Task: estimate the DFT-r2SCAN result for Sr3Ga4Sn4 [Immm].
Answer: plasma frequency 3.98 eV, rms Fermi velocity 7.46 ×10⁵ m/s, resistivity times mean free path 26.7 ×10⁻¹⁶ Ω m², lowest plasma frequency 1.23 eV, highest plasma frequency 4.99 eV and resistivity times mean free path along best axis 17.0 ×10⁻¹⁶ Ω m²

Task: estimate the r²SCAN + SOC result for cubic lutetium fluoride (LuF3) [Pm-3m].
Answer: valence split off energy 0.14 eV, valence spin splitting 0.00 meV, valence spin splitting coefficient α 0.00 eV Å, conduction spin splitting 0.00 meV and conduction spin splitting coefficient α 0.00 eV Å